Hg2AsBr (space group R3m, rhombohedral); SevenNet-0 (machine-learned potential); formation enthalpy: -0.21 eV per atom
Cs2SiBrI5 (space group I4mm, tetragonal); MACE-MPA-0 (machine-learned potential); formation enthalpy: -1.04 eV per atom
InAuAsCl (space group R3m, rhombohedral); MACE-MPA-0 (machine-learned potential); formation enthalpy: -0.24 eV per atom
HfTi3Si3Ge (space group Pm); PBEsol; formation enthalpy: -0.80 eV per atom
Mg3Pb (space group P63/mmc); SCAN (remark: doubtful: it includes the strain energy of another functional's geometry); formation enthalpy: -0.12 eV per atom
GeSi5 (space group Amm2, orthorhombic); PET-MAD-S 1.6 (machine-learned potential); formation enthalpy: 0.02 eV per atom
ThCr2Si2-type Co2BaAs2, ferromagnetic configuration; PBE; formation enthalpy: -0.63 eV per atom
ordered PtPdGe0.5Si1.5 (space group Pm, monoclinic); PBE; formation enthalpy: -0.56 eV per atom
TaMnNiAl (space group F-43m); LDA; formation enthalpy: -0.33 eV per atom
ordered CoGe0.4Si0.6 (space group P4/mmm, tetragonal); LDA (remark: doubtful: it includes the strain energy of another functional's geometry); formation enthalpy: -0.35 eV per atom
VTa2Si6 (space group C222, orthorhombic); PBE; formation enthalpy: -0.46 eV per atom
Mo3NbS6Se2 (space group Pm, monoclinic); optB86b-vdW (remark: doubtful: it includes the strain energy of another functional's geometry); formation enthalpy: -0.98 eV per atom
ZrHf4CN4 (space group R3m, rhombohedral); LAK (remark: doubtful: it includes the strain energy of another functional's geometry); formation enthalpy: -1.68 eV per atom
MgPbLi2P2O8 (space group P-3, trigonal); PBE; formation enthalpy: -2.34 eV per atom
AuLuH2F2 (space group R3m, rhombohedral); PBE+D3(BJ); formation enthalpy: -1.50 eV per atom
ZrWSi2 (space group Pmc21, orthorhombic); SevenNet-0 (machine-learned potential); formation enthalpy: -0.52 eV per atom
ordered In0.25Ga0.5Al0.25Se (space group P3m1, trigonal); PBE+D3(BJ); formation enthalpy: -0.55 eV per atom
NbTaGe2 (space group Pmm2); MS2 (remark: doubtful: it includes the strain energy of another functional's geometry); formation enthalpy: -0.29 eV per atom
ZrMoN2 (space group P3m1); PBEsol; formation enthalpy: -1.03 eV per atom
ordered MgBr0.5Cl1.5 (space group C2/m, monoclinic); MACE-MPA-0+D3(BJ) (machine-learned potential); formation enthalpy: -2.02 eV per atom
Sn2Ge3C3 (space group P3m1, trigonal); LAK; formation enthalpy: 0.72 eV per atom
Al3Y2Cd3 (space group P-6m2, hexagonal); LDA (remark: doubtful: it includes the strain energy of another functional's geometry); formation enthalpy: 0.04 eV per atom
Sn2ZnCaO6 (space group R3, rhombohedral); PBE; formation enthalpy: -1.88 eV per atom
NbYCa2O6 (space group Cc, monoclinic); PBE; formation enthalpy: -3.04 eV per atom